DFT results

formula	symmetry	system	theory	remark	result	experimental value
OsGaIn	No. 107	-	PET-OMat-S (machine-learned potential)	-	mean atomic volume 16.9 Å^3/atom	-
TiZrGe2As2	P4mm	-	DFT-r2SCAN	-	frequency of the lowest Γ-point optical mode (negative values denote imaginary frequencies) 96.61 cm^-1	-
PtAg3	No. 221	at 4 gigapascals	OFR2	-	mean atomic volume 15.8 Å^3/atom	-
TiPt2Se6	No. 164	-	r2SCAN+D3(BJ)	-	mean density of states in a window of roughly ±0.2 eV centred on EF 0.189 states/eV per atom	-
Cs2NaGaI4	No. 10	-	DFT-HSE06	-	conduction-band effective mass 0.55 m_e	-
Mg3VRh4	No. 166	-	DFT-HSE06	-	calculated band gap 0.00 eV	-
VOCl	No. 12	-	rVV10	-	mean distance d_avg of the 3 nearest atoms from the O site 1.941 Å	-
9R-BaRuO3	-	ε_[11-20] = -2.4%, uniaxial	DFT-r2SCAN	-	a-axis lattice constant 5.757 Å; c lattice constant 21.65 Å; theoretical density 7.007 g cm⁻³; mean NN distance 2.149 Å; minimum first-shell coordination distance d_min of Ru 1.961 Å; longest Ru bond length in the first coordination shell 2.008 Å	unstrained BaRuO3 (9R, R-3m): a = 5.75, c = 21.6 Å (ceramic)
TaIr2Cu	No. 139	(001) plane strained biaxially by -0.8%	DFT-HSE06	-	calculated band gap 0.00 eV	-
TaW2Ru	No. 216	-	PET-OMat-S (machine-learned potential)	-	formation enthalpy -0.04 eV/atom	-
V2Nb2MoWP6	No. 146	-	LAK	doubtful: it includes the strain energy of another functional's geometry	energy relative to the composition-weighted average of VNbMoP3 and VNbWP3 in their R3 forms -0.409 meV/atom	-
Pt2Cu3Ni3	No. 69	-	r2SCAN+rVV10	-	calculated band gap 0.00 eV	-
BTaO4	No. 141	-	DFT-PBEsol	-	formation enthalpy -2.80 eV/atom	-
ZnGeO3	No. 38	ε_[010] = +1.6%, uniaxial	DFT-r2SCAN	-	longest Ge bond length in the first coordination shell 1.808 Å; average transverse strain -0.578 %	-
K5NaO2Po	No. 123	-	optB88-vdW	-	mean atomic volume 31.8 Å^3/atom	-
MgZr3Zn2NiAl2	No. 38	-	DFT-PBEsol	doubtful	intrinsic resistivity at 300 K 104.6 μΩ·cm	-